HfTaTi2N4 [Cmmm], keeping the HfZrTi2N4 lattice by HSE06 (remark: doubtful: the k-mesh, or the interpolation on it, may be too coarse) => DOS near E_F (about ±0.2 eV) 0.398 states/eV per atom